Computed values

Tl₂VCS [P-6m2, no. 187], (11-20)-oriented surface, 3.5 Å thick by r2SCAN → electron affinity 3.0 eV